Computed values

Q: What does HSE06 hybrid DFT give for neutral $\mathrm{V_{Ag}}$ in BaMgAgGa (R3m, #160) (32-atom supercell)?
A: The density of states within about 0.4 eV of the Fermi level is 0.504 states/eV per atom.

Q: What does HISS give for $\mathrm{Rh_{Bi}}$ in rhombohedral Bi (R-3m, #166) (1 out of 32) (remark: doubtful)?
A: The density of states within about 0.4 eV of the Fermi level is 0.172 states/eV per atom.

Task: estimate the HSE06 hybrid DFT result for Li substituting for Mg in Mg2Pd8Zn (Cmmm) (1 in 6).
Answer: density of states within about 0.4 eV of the Fermi level 0.539 states/eV per atom

Q: What does rev-vdW-DF2 give for neutral $\mathrm{Ca_{Y}}$ in CaYPd$_{6}$ (P-6m2, #187) (48-atom supercell)?
A: The density of states within about 0.4 eV of the Fermi level is 0.775 states/eV per atom.

Task: estimate the optB88-vdW result for $\mathrm{Ca_{Au}}$ in face-centered cubic Au (6.25% Ca-doped).
Answer: density of states within about 0.4 eV of the Fermi level 0.299 states/eV per atom

Q: What does HSEsol give for $\mathrm{Bi_{Se}}$ (next to 1 Ta and 2 W) in Ta$_{2}$NbWSe$_{8}$ (Pmm2, #25) (1 out of 16)?
A: The density of states within about 0.4 eV of the Fermi level is 0.429 states/eV per atom.

Task: estimate the r²SCAN+rVV10 result for Zr$_{3}$MnAl$_{3}$Si$_{2}$ (P-62m, #189).
Answer: density of states within about 0.4 eV of the Fermi level 0.479 states/eV per atom

Q: What does r2SCAN meta-GGA give for $\mathrm{Hg_{Zn}}$ in ordered Mg$_{0.75}$Zn$_{0.25}$Pt (C2/m, #12) (1 out of 4)?
A: The density of states within about 0.4 eV of the Fermi level is 0.240 states/eV per atom.

Task: estimate the vdW-DF2 result for $\mathrm{S_{B}}$ in Pt$_{2}$B (P6$_{3}$/mmc, #194) (1 out of 8).
Answer: density of states within about 0.4 eV of the Fermi level 0.491 states/eV per atom

Task: estimate the r2SCAN meta-GGA result for a neutral Al vacancy (site 3 of 4) in Al4N3P (P3m1) (32-atom cell).
Answer: density of states within about 0.4 eV of the Fermi level 0.196 states/eV per atom

Q: What does HISS give for LaZn$_{2}$Al$_{2}$ (I4/mmm, #139)?
A: The density of states within about 0.4 eV of the Fermi level is 0.237 states/eV per atom.

Task: estimate the GGA-PBEsol result for $\mathrm{Ge_{Si}}$ (next to 1 Mo, 5 Si and 4 W) in HfW$_{2}$MoSi$_{8}$ (Fmmm, #69) (1 out of 16).
Answer: density of states within about 0.4 eV of the Fermi level 0.292 states/eV per atom

Q: What does r2SCAN meta-GGA give for $\mathrm{Au_{Pt}}$ (next to 6 Te) in mitrofanovite Pt$_{3}$Te$_{4}$ (R-3m, #166) (1 out of 12)?
A: The density of states within about 0.4 eV of the Fermi level is 0.357 states/eV per atom.

Q: What does r2SCAN meta-GGA give for $\mathrm{Br_{S}}$ in Ti$_{2}$InS (R-3m, #166) (14.3% Br-doped)?
A: The density of states within about 0.4 eV of the Fermi level is 0.831 states/eV per atom.

Task: estimate the GGA-PBEsol result for Fe substituting for Pt (site 2 of 5) in CrPt12Pd3 (P4/mmm) (4.17% Fe) (remark: doubtful).
Answer: density of states within about 0.4 eV of the Fermi level 1.323 states/eV per atom

Q: What does mBEEF give for BaRh$_{2}$B$_{2}$ (I4/mmm, #139)?
A: The density of states within about 0.4 eV of the Fermi level is 0.257 states/eV per atom.

Q: What does GGA-PBEsol give for IrIn$_{2}$O$_{6}$ (Pnnm, #58)?
A: The density of states within about 0.4 eV of the Fermi level is 0.558 states/eV per atom, the shear modulus (Hill average) is 40.08 GPa, the Young's modulus (Hill average) is 106.5 GPa, the Poisson's ratio (Hill average) is 0.328, the longitudinal speed of sound in a polycrystal is 4.651 km/s and the transverse speed of sound in a polycrystal is 2.353 km/s.

Q: What does AM05 give for $\mathrm{C_{B}}$ in Ta$_{2}$Co$_{6}$B (Fm-3m, #225) (1 out of 4)?
A: The density of states within about 0.4 eV of the Fermi level is 0.585 states/eV per atom, the spin polarisation near the Fermi level is -8.73 %, the net spin moment of the cell is 1.804 μB and the largest spin moment on one atom is 0.104 μB.

Task: estimate the GGA-PBEsol result for a neutral Mg vacancy (site 3 of 3) in Mg5Pt6Ni (Immm) (36-atom cell).
Answer: density of states within about 0.4 eV of the Fermi level 0.553 states/eV per atom

Q: What does r2SCAN meta-GGA give for $\mathrm{Pt_{Rh}}$ in SrRhNiGa$_{2}$ (I-4m2, #119) (1 out of 5)?
A: The density of states within about 0.4 eV of the Fermi level is 0.425 states/eV per atom.

Task: estimate the r²SCAN+D3(BJ) result for neutral $\mathrm{V_{Rh}}$ (next to 2 Ir and 10 Rh) in IrRh$_{7}$ (Fm-3m, #225) (32-atom supercell).
Answer: density of states within about 0.4 eV of the Fermi level 1.270 states/eV per atom

Q: What does GGA-PBEsol give for neutral $\mathrm{Sn_{Sb}}$ (site 1 of 2) in AuSn$_{5}$Sb$_{4}$ (I4/mmm, #139) (30-atom supercell)?
A: The density of states within about 0.4 eV of the Fermi level is 0.492 states/eV per atom.

Q: What does r²SCAN+rVV10 give for FePt$_{3}$Ni$_{8}$ (P2/m, #10)?
A: The density of states within about 0.4 eV of the Fermi level is 0.965 states/eV per atom, the spin polarisation near the Fermi level is -66.07 % and the largest spin moment on one atom is 3.291 μB.

Q: What does BLYP give for Cu$_{2}$NiAu$_{3}$Ag$_{3}$In$_{6}$ (R3, #146) (remark: doubtful)?
A: The density of states within about 0.4 eV of the Fermi level is 0.326 states/eV per atom.